Simulation summary

[DFT-HSE06] ZnGeP2 [P-4m2]: ε_inf = 9.88, refractive index = 3.14, birefringence Δn = 0.025, R (below Eg) = 0.267, electronic polarizability volume = 14.2 Å³ per formula unit; vs observed: ZnGeP2 (I-42d): size of the birefringence = 0.04 (at 10600 nm); ZnGeP2 (chalcopyrite, I-42d): electronic permittivity = 10.07, refractive index = 3.1 (mid-infrared)
[DFT-HSE06] Au3TaTe4 (gold tantalum telluride) [P-43m]: ε_inf = 8.64, refractive index = 2.94, birefringence Δn = 0.000, R (below Eg) = 0.242, electronic polarizability volume = 41.1 Å³ per formula unit
[DFT-HSE06] brookite TiO2: ε_inf = 5.59, refractive index = 2.37, birefringence Δn = 0.095, R (below Eg) = 0.165, electronic polarizability volume = 4.65 Å³ per formula unit; vs observed: refractive index = 2.7 (brookite), size of the birefringence = 0.12 (brookite); TiO2 (rutile, P42/mnm): electronic permittivity = 7.37 (weighted mean over directions)
[DFT-HSE06] NiGeF6 [R-3]: ε_inf = 2.22, refractive index = 1.49, birefringence Δn = 0.011, R (below Eg) = 0.039, electronic polarizability volume = 6.35 Å³ per formula unit